Relaxed structures from a DFT study of Cl substituting for Si at the coincidence interface of tetragonal MoSi2(110) with bcc Ta(110)

They can include metastable forms and reference structures, such as a clean host or a free molecule. Learned potentials proposed many of the starting structures, and made any amorphous part.

A periodic cell (ClMo36Si71Ta56), relaxed in r2SCAN with the first 32 atoms held:
164
Lattice="-4.5389 7.8367 0 -9.0132 -7.8367 0 0 0 23.0665" pbc="T T T"
Ta -7.262 -4.161 19.727
Ta -6.916 -1.426 19.727
Ta -9.531 -0.243 19.727
Ta -9.186 2.493 19.727
Ta -10.165 -5.786 19.816
Ta -9.807 -2.971 19.803
Ta -4.37 -2.616 19.803
Ta -12.435 -1.868 19.816
Ta -1.448 -0.834 19.837
Ta -4.012 0.199 19.816
Ta -12.077 0.948 19.803
Ta -6.64 1.302 19.803
Ta -3.717 3.084 19.837
Ta -6.282 4.118 19.816
Si -9.293 -4.247 22.044
Si -4.885 -1.34 22.044
Si -11.562 -0.328 22.044
Si -7.155 2.578 22.044
Si -7.066 -5.446 22.104
Si -4.842 -4.059 22.104
Mo -7.089 -2.794 22.148
Si -9.336 -1.528 22.104
Si -7.111 -0.141 22.104
Si -2.608 -0.109 22.122
Mo -9.358 1.125 22.148
Si -2.557 2.359 22.122
Si -4.878 3.809 22.122
Si -4.826 6.277 22.122
Mo -9.31 -6.772 22.207
Mo -11.579 -2.854 22.207
Mo -4.868 1.185 22.207
Mo -7.137 5.104 22.207
Si -8.202 -6.079 1.314
Mo -10.457 -4.77 1.33
Mo -5.954 -4.752 1.295
Si -8.206 -3.464 1.292
Si -10.472 -2.16 1.314
Si -5.972 -2.123 1.292
Mo -12.727 -0.852 1.331
Mo -8.225 -0.835 1.295
Mo -3.719 -0.817 1.326
Si -10.475 0.454 1.292
Si -5.979 0.49 1.304
Si -1.449 0.473 1.324
Si -8.243 1.796 1.292
Si -3.715 1.776 1.323
Mo -5.99 3.102 1.326
Si -8.243 4.411 1.315
Si -3.719 4.392 1.325
Si -5.984 5.695 1.326
Mo -9.331 -6.709 3.587
Si -7.064 -5.398 3.57
Si -9.345 -4.104 3.577
Si -4.842 -4.107 3.571
Mo -11.596 -2.797 3.587
Mo -7.087 -2.793 3.576
Si -9.334 -1.478 3.572
Si -4.83 -1.483 3.569
Si -11.617 -0.187 3.574
Si -7.113 -0.189 3.572
Si -2.591 -0.19 3.569
Mo -9.358 1.126 3.577
Mo -4.853 1.123 3.569
Si -7.102 2.437 3.569
Si -2.566 2.441 3.561
Si -4.863 3.732 3.569
Mo -7.114 5.046 3.588
Si -4.838 6.358 3.573
Si -3.763 1.753 5.726
Si -8.208 -6.065 5.841
Mo -10.473 -4.76 5.848
Mo -5.953 -4.751 5.846
Si -8.194 -3.433 5.836
Si -10.481 -2.145 5.843
Si -5.973 -2.145 5.844
Mo -12.73 -0.835 5.838
Mo -8.222 -0.832 5.848
Mo -3.707 -0.827 5.834
Si -10.467 0.479 5.847
Si -1.423 0.464 5.827
Si -8.246 1.772 5.845
Mo -5.976 3.088 5.837
Si -8.239 4.395 5.843
Si -3.713 4.412 5.825
Si -5.997 5.69 5.832
Si -5.965 0.479 5.86
Mo -9.318 -6.736 8.085
Si -7.059 -5.428 8.131
Si -9.236 -4.057 8.113
Si -4.836 -4.079 8.132
Mo -11.596 -2.834 8.091
Mo -7.073 -2.778 8.134
Si -9.34 -1.487 8.129
Si -4.845 -1.446 8.101
Si -2.55 -0.282 8.084
Si -11.6 -0.2 8.105
Si -7.089 -0.147 8.136
Mo -9.355 1.127 8.131
Mo -4.845 1.158 8.09
Si -7.109 2.438 8.109
Cl -2.564 2.428 8.096
Si -4.946 3.817 8.084
Mo -7.137 5.06 8.086
Si -4.841 6.356 8.09
Mo -10.485 -4.802 10.2
Mo -5.956 -4.748 10.341
Mo -12.715 -0.892 10.262
Mo -8.223 -0.83 10.339
Mo -3.719 -0.75 10.26
Mo -5.998 3.145 10.27
Si -8.208 -3.49 10.411
Si -5.969 -2.092 10.401
Si -10.474 0.432 10.396
Si -1.403 0.394 10.413
Si -8.247 1.825 10.4
Si -3.697 4.329 10.376
Si -6.014 5.771 10.379
Si -8.158 -6.213 10.474
Si -10.419 -2.292 10.474
Si -6.028 0.626 10.455
Si -3.806 1.855 10.528
Si -8.291 4.551 10.457
Ta -9.005 -7.773 12.688
Ta -8.674 -4.94 12.685
Ta -11.279 -3.848 12.657
Ta -2.88 -1.759 12.684
Ta -10.931 -1.019 12.696
Ta -5.5 -0.651 12.696
Ta -2.571 1.113 12.682
Ta -5.185 2.164 12.735
Ta -7.787 3.268 12.693
Ta -4.847 5.03 12.655
Ta -5.783 -3.382 12.775
Ta -8.392 -2.203 12.771
Ta -8.051 0.537 12.774
Ta -10.663 1.716 12.772
Ta -7.261 -4.192 15.101
Ta -9.846 -3.063 15.102
Ta -4.335 -2.526 15.109
Ta -6.917 -1.398 15.1
Ta -1.443 -0.837 15.097
Ta -9.526 -0.276 15.1
Ta -4.014 0.272 15.076
Ta -12.106 0.854 15.109
Ta -6.611 1.389 15.12
Ta -1.142 1.969 15.066
Ta -9.194 2.523 15.102
Ta -3.711 3.082 15.101
Ta -6.285 4.191 15.07
Ta -3.416 5.891 15.064
Ta -8.71 -5.019 17.392
Ta -5.785 -3.354 17.402
Ta -8.394 -2.234 17.4
Ta -2.879 -1.686 17.431
Ta -10.977 -1.103 17.393
Ta -5.468 -0.569 17.395
Ta -0.013 0.015 17.432
Ta -8.054 0.565 17.402
Ta -2.581 1.124 17.406
Ta -10.665 1.685 17.401
Ta -5.15 2.234 17.434
Ta -7.741 3.351 17.395
Ta -2.283 3.935 17.431
Ta -4.849 5.043 17.405

A slab (ClMo36Si71Ta56), relaxed in r2SCAN with the first 32 atoms held:
164
Lattice="-4.5389 7.8367 0 -9.0132 -7.8367 0 0 0 33.63" pbc="T T F"
Ta -7.262 -4.16 13.429
Ta -6.917 -1.425 13.429
Ta -9.532 -0.241 13.429
Ta -9.186 2.494 13.429
Ta -10.166 -5.785 13.518
Ta -9.808 -2.969 13.505
Ta -4.371 -2.615 13.505
Ta -12.436 -1.866 13.518
Ta -1.448 -0.833 13.539
Ta -4.013 0.201 13.518
Ta -12.078 0.949 13.505
Ta -6.64 1.304 13.505
Ta -3.718 3.086 13.539
Ta -6.283 4.119 13.518
Si -9.293 -4.246 15.746
Si -4.886 -1.339 15.746
Si -11.563 -0.327 15.746
Si -7.155 2.58 15.746
Si -7.067 -5.445 15.807
Si -4.843 -4.058 15.807
Mo -7.089 -2.792 15.85
Si -9.337 -1.526 15.807
Si -7.112 -0.139 15.807
Si -2.609 -0.108 15.824
Mo -9.359 1.126 15.85
Si -2.557 2.36 15.824
Si -4.878 3.811 15.824
Si -4.827 6.279 15.824
Mo -9.31 -6.771 15.909
Mo -11.58 -2.852 15.909
Mo -4.868 1.186 15.909
Mo -7.138 5.105 15.909
Cl -6.931 -1.398 4.669
Ta -8.712 -5.056 6.511
Ta -11.277 -3.921 6.5
Ta -5.787 -3.37 6.465
Ta -8.483 -2.289 6.454
Ta -2.873 -1.668 6.508
Ta -10.995 -1.121 6.511
Ta -5.387 -0.496 6.463
Ta -0.009 -0.003 6.506
Ta -8.08 0.583 6.465
Ta -2.592 1.122 6.513
Ta -10.643 1.689 6.477
Ta -5.156 2.268 6.508
Ta -7.763 3.363 6.482
Ta -4.847 5.041 6.519
Ta -7.248 -4.19 8.743
Ta -4.352 -2.514 8.747
Ta -6.933 -1.395 8.71
Ta -9.514 -0.273 8.742
Ta -6.618 1.405 8.748
Ta -9.204 2.523 8.74
Ta -9.849 -3.083 8.796
Ta -1.445 -0.834 8.797
Ta -4.02 0.294 8.807
Ta -12.1 0.847 8.764
Ta -1.138 1.959 8.791
Ta -3.715 3.087 8.792
Ta -6.308 4.201 8.776
Ta -3.408 5.88 8.796
Ta -8.699 -5.01 11.089
Ta -5.784 -3.349 11.086
Ta -8.394 -2.233 11.09
Ta -2.886 -1.693 11.128
Ta -10.971 -1.092 11.091
Ta -5.477 -0.573 11.09
Ta -0.016 0.021 11.14
Ta -8.049 0.567 11.086
Ta -2.584 1.123 11.122
Ta -10.661 1.684 11.094
Ta -5.156 2.228 11.127
Ta -7.748 3.345 11.092
Ta -2.289 3.94 11.141
Ta -4.858 5.043 11.121
Si -8.205 -6.076 18.09
Mo -10.461 -4.768 18.092
Mo -5.955 -4.751 18.059
Si -8.209 -3.463 18.064
Si -10.474 -2.158 18.089
Si -5.971 -2.121 18.067
Mo -12.73 -0.85 18.092
Mo -8.224 -0.833 18.059
Mo -3.718 -0.816 18.092
Si -10.478 0.456 18.065
Si -5.974 0.492 18.089
Si -1.452 0.476 18.102
Si -8.24 1.797 18.065
Si -3.713 1.777 18.102
Mo -5.988 3.102 18.092
Si -8.244 4.41 18.089
Si -3.721 4.394 18.1
Si -5.983 5.696 18.102
Si -7.07 -5.396 20.347
Si -4.839 -4.105 20.347
Mo -11.602 -2.791 20.349
Mo -7.09 -2.792 20.336
Si -9.338 -1.479 20.346
Si -4.83 -1.482 20.349
Si -11.619 -0.184 20.349
Si -7.108 -0.187 20.346
Mo -9.359 1.126 20.335
Mo -4.844 1.125 20.349
Si -7.098 2.437 20.347
Si -4.86 3.732 20.35
Mo -9.334 -6.711 20.352
Si -9.348 -4.102 20.351
Si -2.592 -0.187 20.355
Si -2.575 2.439 20.352
Mo -7.114 5.046 20.35
Si -4.844 6.358 20.352
Si -8.215 -6.061 22.615
Mo -10.473 -4.752 22.599
Mo -5.95 -4.757 22.599
Si -8.204 -3.438 22.634
Si -10.481 -2.142 22.612
Si -5.973 -2.146 22.607
Mo -12.739 -0.832 22.605
Mo -8.226 -0.825 22.598
Mo -3.714 -0.837 22.61
Si -10.476 0.48 22.611
Si -5.968 0.473 22.62
Si -1.446 0.477 22.619
Si -8.241 1.774 22.61
Si -3.722 1.773 22.609
Mo -5.978 3.086 22.595
Si -8.238 4.394 22.622
Si -3.711 4.397 22.611
Si -5.991 5.694 22.612
Mo -11.607 -2.787 24.85
Mo -7.122 -2.812 24.811
Mo -9.356 1.129 24.847
Mo -4.841 1.138 24.837
Mo -7.096 5.041 24.841
Mo -9.344 -6.72 24.853
Si -7.057 -5.39 24.899
Si -9.358 -4.109 24.892
Si -4.855 -4.075 24.922
Si -9.326 -1.47 24.9
Si -4.845 -1.492 24.926
Si -11.623 -0.183 24.895
Si -7.093 -0.217 24.925
Si -2.613 -0.201 24.901
Si -7.096 2.437 24.879
Si -2.577 2.434 24.885
Si -4.855 3.736 24.87
Si -4.843 6.361 24.901
Mo -10.476 -4.77 27.034
Mo -5.955 3.097 27.007
Si -8.235 -6.049 27.1
Mo -5.924 -4.743 27.069
Si -8.189 -3.433 27.089
Si -10.495 -2.168 27.108
Mo -3.75 -0.858 27.055
Mo -12.732 -0.811 27.052
Mo -8.21 -0.808 27.074
Si -10.42 0.515 27.097
Si -5.957 0.527 27.132
Si -1.482 0.457 27.104
Si -8.201 1.798 27.107
Si -3.752 1.765 27.116
Si -8.181 4.375 27.134
Si -3.694 4.405 27.116
Si -6.008 5.674 27.12

A slab (ClMo36Si71Ta56), relaxed in r2SCAN with the first 32 atoms held:
164
Lattice="-4.5389 7.8367 0 -9.0132 -7.8367 0 0 0 33.63" pbc="T T F"
Ta -7.262 -4.16 13.429
Ta -6.917 -1.425 13.429
Ta -9.532 -0.241 13.429
Ta -9.186 2.494 13.429
Ta -10.166 -5.785 13.518
Ta -9.808 -2.969 13.505
Ta -4.371 -2.615 13.505
Ta -12.436 -1.866 13.518
Ta -1.448 -0.833 13.539
Ta -4.013 0.201 13.518
Ta -12.078 0.949 13.505
Ta -6.64 1.304 13.505
Ta -3.718 3.086 13.539
Ta -6.283 4.119 13.518
Si -9.293 -4.246 15.746
Si -4.886 -1.339 15.746
Si -11.563 -0.327 15.746
Si -7.155 2.58 15.746
Si -7.067 -5.445 15.807
Si -4.843 -4.058 15.807
Mo -7.089 -2.792 15.85
Si -9.337 -1.526 15.807
Si -7.112 -0.139 15.807
Si -2.609 -0.108 15.824
Mo -9.359 1.126 15.85
Si -2.557 2.36 15.824
Si -4.878 3.811 15.824
Si -4.827 6.279 15.824
Mo -9.31 -6.771 15.909
Mo -11.58 -2.852 15.909
Mo -4.868 1.186 15.909
Mo -7.138 5.105 15.909
Ta -8.697 -5.039 6.498
Ta -5.798 -3.349 6.491
Ta -8.382 -2.234 6.491
Ta -2.897 -1.663 6.495
Ta -10.966 -1.121 6.498
Ta -5.483 -0.545 6.498
Ta -8.067 0.569 6.491
Ta -2.583 1.126 6.505
Ta -10.651 1.684 6.491
Ta -5.166 2.255 6.495
Ta -7.752 3.374 6.498
Ta -2.27 3.916 6.495
Ta -4.853 5.045 6.505
Ta -4.539 7.835 6.495
Ta -10.147 -5.874 8.774
Ta -7.247 -4.191 8.76
Ta -9.834 -3.075 8.763
Ta -4.346 -2.509 8.764
Ta -12.416 -1.955 8.774
Ta -6.932 -1.393 8.76
Ta -1.449 -0.833 8.776
Ta -9.517 -0.272 8.76
Ta -4.033 0.29 8.775
Ta -12.103 0.844 8.763
Ta -6.615 1.409 8.763
Ta -9.202 2.525 8.76
Ta -3.718 3.086 8.776
Ta -6.302 4.208 8.774
Ta -8.708 -5.015 11.094
Ta -5.781 -3.348 11.096
Ta -8.399 -2.236 11.096
Ta -2.878 -1.686 11.132
Ta -10.978 -1.096 11.094
Ta -5.471 -0.569 11.094
Ta -0.019 0.021 11.132
Ta -8.05 0.57 11.096
Ta -2.583 1.127 11.113
Ta -10.668 1.683 11.096
Ta -5.147 2.232 11.132
Ta -7.741 3.349 11.094
Ta -2.288 3.939 11.132
Ta -4.853 5.045 11.113
Si -8.205 -6.076 18.09
Mo -10.46 -4.768 18.092
Mo -5.955 -4.752 18.061
Si -8.208 -3.463 18.066
Si -10.473 -2.158 18.089
Si -5.971 -2.121 18.067
Mo -12.73 -0.85 18.092
Mo -8.224 -0.833 18.06
Mo -3.719 -0.816 18.093
Si -10.478 0.455 18.064
Si -5.974 0.491 18.089
Si -1.453 0.475 18.102
Si -8.24 1.797 18.064
Si -3.714 1.776 18.101
Mo -5.988 3.102 18.092
Si -8.244 4.41 18.089
Si -3.721 4.394 18.099
Si -5.984 5.696 18.101
Si -7.07 -5.395 20.346
Si -4.838 -4.104 20.347
Mo -11.602 -2.792 20.349
Mo -7.089 -2.792 20.337
Si -9.337 -1.479 20.346
Si -11.619 -0.184 20.347
Si -7.107 -0.187 20.348
Mo -9.359 1.126 20.337
Si -7.099 2.436 20.346
Si -2.576 2.437 20.348
Si -4.859 3.732 20.348
Mo -9.334 -6.711 20.352
Si -9.347 -4.102 20.351
Si -4.83 -1.483 20.352
Si -2.593 -0.188 20.357
Mo -4.845 1.125 20.351
Mo -7.115 5.045 20.35
Si -4.845 6.357 20.351
Si -8.212 -6.06 22.612
Mo -10.473 -4.752 22.597
Mo -5.953 -4.751 22.599
Si -8.199 -3.436 22.633
Si -10.48 -2.141 22.61
Si -5.972 -2.145 22.62
Mo -12.74 -0.833 22.601
Mo -8.223 -0.833 22.602
Mo -3.714 -0.838 22.613
Si -10.474 0.48 22.609
Si -5.968 0.47 22.625
Si -1.446 0.476 22.616
Si -8.24 1.774 22.607
Si -3.723 1.771 22.61
Mo -5.977 3.084 22.594
Si -8.239 4.394 22.624
Si -3.712 4.396 22.605
Si -5.993 5.692 22.61
Mo -9.338 -6.718 24.849
Si -9.372 -4.112 24.849
Mo -11.609 -2.787 24.846
Mo -7.123 -2.807 24.84
Mo -9.356 1.131 24.831
Mo -4.839 1.138 24.841
Mo -7.096 5.037 24.841
Si -7.055 -5.403 24.905
Si -4.851 -4.08 24.935
Si -9.335 -1.458 24.908
Si -11.625 -0.185 24.882
Si -7.097 -0.21 24.943
Si -2.608 -0.201 24.895
Si -7.094 2.436 24.871
Si -2.574 2.433 24.889
Si -4.855 3.732 24.869
Si -4.847 6.358 24.89
Si -4.847 -1.495 24.954
Mo -10.462 -4.757 27.029
Si -8.209 -3.489 27.027
Mo -12.743 -0.823 27.036
Mo -5.957 3.084 27.005
Si -8.23 -6.091 27.119
Mo -5.909 -4.809 27.073
Si -10.529 -2.162 27.099
Mo -8.242 -0.801 27.108
Mo -3.71 -0.843 27.058
Si -10.428 0.492 27.077
Si -5.927 0.493 27.145
Si -1.473 0.467 27.093
Si -8.187 1.788 27.078
Si -3.746 1.764 27.113
Si -8.186 4.389 27.142
Si -3.697 4.399 27.114
Si -5.993 5.654 27.113
Cl -7.488 -2.453 28.972
